Simulation summary

[PET-OMat-S (machine-learned potential)] monoclinic Ag5NiSn2 (space group Pm, no. 6), +2.4% biaxial strain in the (100) plane: volume = 18.8 Å³ per atom